DFT results

Crystal & Symmetry & Case & Theory & Remark & Result \\
\hline
CdTiVO4 & Cm & - & DFT (PBEsol) & - & density of states within about 0.2 eV of the Fermi level 0.418 states/eV per atom; spin polarisation near the Fermi level 49.26 %; largest spin moment on one atom 1.826 μB \\
C30H36Br2N2O4 & P-1, No. 2 & under an applied pressure of 0.5 GPa & HSE06+D3(BJ) & - & computed band gap 2.51 eV \\
PtAg3 & P6_3/mmc, No. 194 & relaxed from Cmcm & hybrid DFT (HSE06) & - & formation energy 0.12 eV per atom \\
Sc2Rh4TlAl & P4/mmm, No. 123 & - & MACE-MPA-0 (machine-learned potential) & without LO-TO splitting & highest zone-center phonon 287 cm⁻¹ \\
Fe2Co9Pd & P3m1, No. 156 & [0001] axis strained uniaxially by +2% & MACE-MPA-0 (machine-learned potential) & - & energy relative to the unstrained cell 3.936 meV/atom; uniaxial stress, positive in tension 5.331 GPa \\
CoNi2Se4 & C2/m, No. 12 & +0.5% isotropic strain within the (010) plane & TM & - & computed band gap 0.00 eV \\
HfVSe4 & P21/m & spins ferromagnetic & rev-vdW-DF2 & - & lattice constant a 8.626 Å; lattice constant b 3.560 Å; lattice constant c 8.772 Å; density 6.722 g/cm³; mean distance to the nearest neighbour 2.550 Å; β of the conventional cell 90.08 ° \\
KMg4Sb3 & R-3m, No. 166 & - & TASK & - & computed band gap 1.64 eV \\
SrCaSe4 & Cmmm, No. 65 & - & hybrid DFT (HSE06) & doubtful: it includes the strain energy of another functional's geometry & energy relative to the C2/m order -3.628 meV/atom \\
Mn2CoGe & P4/mmm, No. 123 & - & hybrid DFT (HSE06) & doubtful: it relaxed to a cell whose proportions differ from the given one's by over 8% & density of states within about 0.2 eV of the Fermi level 0.285 states/eV per atom; spin polarisation near the Fermi level -10.46 %; shear modulus (Hill average) 59.40 GPa; Young's modulus (Hill average) 141.7 GPa; elastic constant C11 150.9 GPa; elastic constant C12 38.95 GPa \\
V6SnSb & Pm-3 & - & SevenNet-0 (machine-learned potential) & - & lowest optical phonon at the zone centre (negative if imaginary) 91.41 cm⁻¹ \\
MgTiFe4 & F-43m, No. 216 & [111] axis strained uniaxially by -0.5% & DFT (PBEsol) & doubtful & energy relative to the unstrained cell 0.299 meV/atom; uniaxial stress, positive in tension -1.301 GPa \\
C18H12Br4 & P-1, No. 2 & under an applied pressure of 8 GPa & MACE-MPA-0+D3(BJ) (machine-learned potential) & doubtful: it relaxed to a cell whose proportions differ from the given one's by over 8%; without LO-TO splitting & highest zone-center phonon 3203 cm⁻¹ \\
Au2SnSb & P4/mmm, No. 123 & - & SevenNet-l3i5 (machine-learned potential) & - & lowest optical phonon at the zone centre (negative if imaginary) 21.19 cm⁻¹ \\
C8H6N2O2Se4 & P-1 & - & rev-vdW-DF2 & - & hole mass (harmonic mean over directions) 0.475 m_e \\
C12H12As2S2 & P-1 & at 3 GPa & r²SCAN+D3(BJ) & doubtful & electron effective mass 1.22 electron masses \\